Computed values

Formula	Space group	Case	Method	Result
manganese iron germanide Mn$_{3}$Fe$_{2}$Ge$_{3}$	P6$_{3}$/mcm	-	DFT-r2SCAN	density 7.51 g/cm3; energy relative to the most stable decomposition products 15 meV/atom; crystal binding energy relative to isolated atoms 3.98 eV atom⁻¹; electronic DOS g(E$_{F}$) 0.44 per eV per atom
Ti$_{2}$Ta$_{2}$SiB$_{6}$	P$\bar{6}$m2	-	DFT-r2SCAN	rigidity modulus 173 GPa; Young's modulus E 425 GPa
nickel aluminum germanide Ni$_{4}$Al$_{3}$Ge	Im$\bar{3}$m	-	DFT-r2SCAN	E$_{form}$ -0.52 eV atom⁻¹
RbZr5ON5	P21/m	-	DFT-r2SCAN	B$_{0}$ 184 GPa
MnPd$_{5}$Hg$_{2}$ intermetallic	C2/m	(001) slab	DFT-r2SCAN	ΔE$_{ads}$ of undissociated H$_{2}$S at the r²SCAN level -0.39 eV
BaZnSbF	P4/nmm	-	r²SCAN+rVV10	density 6.02 g/cm3; crystal binding energy relative to isolated atoms 3.93 eV atom⁻¹; electronic DOS g(E$_{F}$) 0.068 per eV per atom
Ba$_{2}$LuZrHO$_{5}$	I4mm	-	r²SCAN+U, at the ground state's structure	estimated depth of the Ce³⁺ 5d level below the conduction band edge 0.29 eV
LiRh$_{4}$In$_{5}$ intermetallic	C2/m	(010) slab	r²SCAN+rVV10	E$_{vac}$ − E$_{F}$ 4.42 eV